DFT results

Ni₂IrMgC [P4/mmm] was studied in OFR2 (remark: doubtful: it includes the strain energy of another functional's geometry), where its ΔEf equals -0.15 eV/atom.

Within r2SCAN, RhLiSe₂ [R3m] is found to have a directional harmonic mean hole mass ⟨1/mh*⟩⁻¹ of 1.684 mₑ.